wurtzite AlN (P63mc), W on Al's site, charge +1, spin 1, about C3v symmetry, nucleus: Al with 4 N at 1.87 to 1.90 Å, 3.19 Å from the atom with the most spin, mean of 6 alike by HSE => aluminum-27 nuclear quadrupole coupling eQV_zz/h 3.75 MHz, η$_{EFG}$ 0.83, local spin population from Voronoi analysis 0.011 electrons, atomic s spin population ρ$_s$ (PAW sphere) 0.002 electrons, p-orbital spin population in the atom's PAW sphere 0.004 electrons, integrated d spin density inside the atomic PAW sphere 0.001 electrons
corundum (alumina), nickel interstitial defect, charge +2, spin 1, about S6 symmetry, nucleus: Al with 6 O at 1.82 to 1.98 Å and 1 Ni at 2.24 Å, 2.24 Å from the atom with the most spin, mean of 2 alike by HSE => aluminum-27 nuclear quadrupole coupling eQV_zz/h -2.05 MHz, η$_{EFG}$ 0.00, local spin population from Voronoi analysis -0.006 electrons, atomic s spin population ρ$_s$ (PAW sphere) -0.001 electrons, p-orbital spin population in the atom's PAW sphere -0.002 electrons, integrated d spin density inside the atomic PAW sphere -0.001 electrons